Computed values

1. rock-salt (B1) MgO in which 2 Mg are replaced by Zr and 2 Mg are removed, per 16 formula units, lowest-energy config. found, stress = 0, SG C2/m: r2SCAN+rVV10 (remark: not checked against measurements) ECoN(Zr) 5.5, largest Zr displacement magnitude u_max from ideal positions 0.24 Å, largest O displacement magnitude u_max from ideal positions 0.22 Å